Computed values

compound & space group & case & functional & computed E$_{g}$ [eV] \\
\hline
rhombohedral In$_{2}$CoNiBi$_{2}$ & R3m & - & r2SCAN & 0.00 \\
monoclinic MgPbSe$_{2}$ & C2/m & - & LDA & 0.66 \\
CoNi & Pmma & at 5 GPa & HSE06 & 0.00 \\
tetragonal CuAgGaBO$_{4}$ & I$\bar{4}$ & - & PBEsol & 0.00 \\
Sr2Ca2Sb2S & I4/mmm & +2.25% shear strain between [001] and [110] & HSE06 & 1.38 \\
CrSiO3 & #51 & spins up-up-down & rev-vdW-DF2 & 1.12 \\
tetragonal Mo$_{2}$Co & I4/mcm & -1.5% strain applied along the [110] axis & HSEsol & 0.00 \\
orthorhombic C$_{6}$H$_{4}$ClN$_{3}$ & Fdd2 & - & LDA & 2.92 \\